a CdSiN2(100) slab (space group Pna21) was studied in r2SCAN, where its r2SCAN molecular adsorption energy of CH4 equals -0.18 eV.
Within r2SCAN, a Mo10Ru15Ir14Zn21(001) slab (space group C2/m) is found to have a r2SCAN molecular adsorption energy of CH4 of -0.12 eV.
Within r2SCAN, a Sc3Hf2Sn3(011) slab (space group Pnma) is found to have a r2SCAN molecular adsorption energy of CH4 of -0.27 eV.
The (010) surface plane of forsterite (magnesium orthosilicate) (space group Pnma) was studied in r2SCAN, where its r2SCAN molecular adsorption energy of CH4 equals -0.34 eV.